With MACE-MPA-0+D3(BJ) (machine-learned potential), we obtain for Al2Mg2S3Te2 in P-3m1, No. 164 a shear modulus (Hill average) of 19.02 GPa, a Young's modulus (Hill average) of 49.23 GPa, an elastic constant C11 of 87.57 GPa, an elastic constant C12 of 34.37 GPa, an elastic constant C13 of 15.07 GPa and an elastic constant C33 of 64.15 GPa.
Calculations on InPO in C2/m, No. 12 with r2SCAN+D3(BJ) (remark: doubtful) yield a hole mass (harmonic mean over directions) of 0.592 m_e.
Calculations on Sn2ZrHfSe8 in P-1, No. 2 with rMS-RPBEl (remark: doubtful: the average over energy may be far from the value at the Fermi level itself, and can even change the other way) yield a density of states within about 0.4 eV of the Fermi level of 0.276 states/eV per atom.
With r2SCAN, we obtain for HgPb2Sn2Se5 in Cm, No. 8 a calculated smallest direct gap of 0.550 eV.
Calculations on Ti3SrBa2O9 in Cm, No. 8 (strained +4.5% in shear between [001] and [100]) with PBEsol yield an energy relative to the unstrained cell of 7.300 meV/atom and a shear stress of 4.566 GPa.
With AM05, we obtain for Ni7PtPdFe3 in Pmmm, No. 47 a net moment of 1.2 μB per atom.
With WC, we obtain for Ca3CePd4 in P4/mmm a density of states within about 0.2 eV of the Fermi level of 1.166 states/eV per atom, a spin polarisation near the Fermi level of 48.30 % and a largest spin moment on one atom of 0.475 μB.
With SevenNet-l3i5 (machine-learned potential), we obtain for Fe3Co4Si2 in P-3m1 an elastic constant C44 of 47.23 GPa, a Poisson's ratio (Hill average) of 0.385, a longitudinal speed of sound in a polycrystal of 5.685 km/s, a transverse speed of sound in a polycrystal of 2.457 km/s and an elastic Debye temperature of 372.0 K.
Calculations on MoW4TaC6 in P3m1, No. 156 (using the TaW4MoN6 cell parameters) with PBEsol yield a calculated band gap of 0.0 eV.
Calculations on Sr3Sb2O8 in R-3m, No. 166 (under biaxial strain of +2% in the (0001) plane) with GW (G₀W₀@r2SCAN) yield a calculated smallest direct gap of 5.058 eV.
Calculations on Mn4NbTi in F-43m, No. 216 with PBEsol yield a net moment of 0.3 μB per atom.
Calculations on Hf6NO in R-3, No. 148 (external pressure of 6 GPa) with optB88-vdW yield a density of states within about 0.2 eV of the Fermi level of 0.519 states/eV per atom.
Calculations on Fe2TeS6 in P42/mnm, No. 136 with r2SCAN yield a volume of 20 Å³ per atom.
Calculations on ZrHgCu2S2Te2 in C2, No. 5 (-2.25% strain along [001], no Poisson relaxation) with r2SCAN yield an energy relative to the unstrained cell of 3.063 meV/atom and a uniaxial stress, positive in tension of -1.602 GPa.
Calculations on C10H10Cl4N2Pt in C2/m (at 6 GPa) with rVV10 yield a hole mass (harmonic mean over directions) of 3.079 m_e.
With r2SCANh, we obtain for MnLi2SiSe4 in I-42m, No. 121 (under biaxial strain of +1.5% in the (001) plane) a calculated band gap of 2.9 eV.